SCAN predicts that yttrium platinum borocarbide in I4/mmm has an average DOS within approximately ±0.4 eV of the Fermi level of 0.278 states/eV per atom.
DFT (r2SCAN) gives Nb-site Al (AlNb) in A15 niobium-germanium (site fraction 1/24) (remark: doubtful: the average over energy may be far from the value at the Fermi level itself, and can even change the other way) an average DOS within approximately ±0.4 eV of the Fermi level of 0.852 states/eV per atom.
rev-vdW-DF2 predicts that 1T-chromium ditelluride has an average DOS within approximately ±0.4 eV of the Fermi level of 0.555 states/eV per atom, a spin polarisation near the Fermi level of 48.69 % and a maximum local spin moment of 2.676 Bohr magnetons.
r2SCAN+rVV10 predicts that Te-site P (PTe) (site 1 of 2) in Sc4SiTe3 in I4/mmm (site fraction 1/15) has an average DOS within approximately ±0.4 eV of the Fermi level of 0.419 states/eV per atom.
DFT (PBEsol) gives a neutral Co-on-Zr antisite in ZrCo3Si2 in P6/mmm (36-atom cell) an average DOS within approximately ±0.4 eV of the Fermi level of 0.723 states/eV per atom, a spin polarisation near the Fermi level of -10.22 %, a net magnetic moment of the simulation cell (spin only) of 1.718 Bohr magnetons and a maximum local spin moment of 1.480 Bohr magnetons.
hybrid DFT (HSE06) gives SrMg9Y2 in C2/m an average DOS within approximately ±0.4 eV of the Fermi level of 0.637 states/eV per atom.
DFT (PBEsol) predicts that Ti-site Pb (PbTi) (next to 3 C and 1 N) in Ti8C3N2 in C2/m (site fraction 1/16) has an average DOS within approximately ±0.4 eV of the Fermi level of 0.522 states/eV per atom.
rVV10 gives Ta-site vanadium in tantalum disulfide in R-3m (site fraction 1/8) (remark: doubtful) an average DOS within approximately ±0.4 eV of the Fermi level of 0.479 states/eV per atom, a net magnetic moment of the simulation cell (spin only) of 2.335 Bohr magnetons and a maximum local spin moment of 1.582 Bohr magnetons.
DFT (PBEsol) gives Zr-site Mn (MnZr) in dizirconium silicide in I4/mcm (site fraction 1/16) an average DOS within approximately ±0.4 eV of the Fermi level of 0.623 states/eV per atom, a spin polarisation near the Fermi level of 7.64 %, a net magnetic moment of the simulation cell (spin only) of 1.508 Bohr magnetons and a maximum local spin moment of 2.623 Bohr magnetons.
HSE12 predicts that Ta2NbW3 in Cmmm has an average DOS within approximately ±0.4 eV of the Fermi level of 0.619 states/eV per atom.
DFT (PBEsol) predicts that Mn7VB8 in C2 (dopants on nearby sites) has an average DOS within approximately ±0.4 eV of the Fermi level of 0.735 states/eV per atom, a spin polarisation near the Fermi level of 25.02 %, a net magnetic moment of the simulation cell (spin only) of 18.39 Bohr magnetons, a maximum local spin moment of 1.543 Bohr magnetons and a pair binding energy (negative = bound) of -0.089 eV.
rMS-RPBEl gives La2ScPd4Sb3 in C222 an average DOS within approximately ±0.4 eV of the Fermi level of 0.503 states/eV per atom.
HISS predicts that Ir2BiO6 in P-31m (remark: not the ground state; doubtful: this method may have relaxed the cell to another structure than the given one) has an average DOS within approximately ±0.4 eV of the Fermi level of 0.128 states/eV per atom and a spin polarisation near the Fermi level of -51.16 %.
DFT (PBEsol) gives neutral antisite Ge on the Ga sublattice (GeGa) in Fe5GaGe2 in I4/mmm (32-atom supercell) an average DOS within approximately ±0.4 eV of the Fermi level of 0.783 states/eV per atom, a spin polarisation near the Fermi level of 9.13 %, a net magnetic moment of the simulation cell (spin only) of 12.92 Bohr magnetons and a maximum local spin moment of 2.407 Bohr magnetons.
DFT (PBEsol) predicts that neutral B in an interstitial position (B_i) in CrPd14Ag in P4/mmm (32-atom supercell) has an average DOS within approximately ±0.4 eV of the Fermi level of 1.212 states/eV per atom, a spin polarisation near the Fermi level of 19.52 %, a net magnetic moment of the simulation cell (spin only) of 4.82 Bohr magnetons and a maximum local spin moment of 2.733 Bohr magnetons.
MS0 gives CaInB2O6 in R-3 an average DOS within approximately ±0.4 eV of the Fermi level of 0.420 states/eV per atom.
PBEsol+D3(BJ) gives Mg14CuAl in P-6m2 an average DOS within approximately ±0.4 eV of the Fermi level of 0.353 states/eV per atom.
r2SCAN+rVV10 predicts that TiNi4P2 in P42/mnm has an average DOS within approximately ±0.4 eV of the Fermi level of 0.726 states/eV per atom.
GFN1-xTB (tight binding) gives Nb3WS8 in Cm an average DOS within approximately ±0.4 eV of the Fermi level of 0.750 states/eV per atom.
DFT (PBEsol) predicts that VNbO4 in Pmma has an average DOS within approximately ±0.4 eV of the Fermi level of 0.458 states/eV per atom, a spin polarisation near the Fermi level of 40.32 % and a maximum local spin moment of 1.121 Bohr magnetons.
SCAN+rVV10 predicts that B-site S (SB) in CrB-type niobium monoboride (site fraction 1/14) has an average DOS within approximately ±0.4 eV of the Fermi level of 0.303 states/eV per atom.
DFT (LDA) gives Fe-site Al (Al_Fe) in V6FeIr in Pm-3 (site fraction 1/4) an average DOS within approximately ±0.4 eV of the Fermi level of 0.917 states/eV per atom.
SOGGA predicts that a neutral V-on-W antisite (8-fold site) in Ti2V2W3 in R-3m (28-atom cell) has an average DOS within approximately ±0.4 eV of the Fermi level of 1.378 states/eV per atom.
optB88-vdW predicts that Pt4SSe5Te2 in Pm (remark: doubtful) has an average DOS within approximately ±0.4 eV of the Fermi level of 0.283 states/eV per atom.